Computed values

formula & case & theory & remark & surface formation energy (mean of both faces, relative to the crystal and free NH3 and H2O at 0 K) [J/m²] & ΔE vs. bulk m-phase (P21/c) and free NH3 and H2O at 0 K [meV per cation] & energy of the parent bulk crystal relative to the bulk monoclinic (P21/c) phase [meV per cation] & ΔE per 3 O → 2 N substitution (vs. bare film, NH3 in, H2O out, negative if favorable) [eV] & change in ionization potential relative to the bare film (from the bulk VBM, averaged over both surfaces) [eV] \\
\hline
freestanding (100)-oriented HfO2 thin film 6 cation layers thick, cut from the ferroelectric orthorhombic Pca2_1 phase & substitutions of 2 N for 3 O on both sides, 1 per 25 Å² cell on each, polar c-axis & one-shot HSE06 on r2SCAN+rVV10 orbitals and geometries & not checked against measurements & 5.14 & 1422.1 & 71.9 & 5.687 & -0.19 \\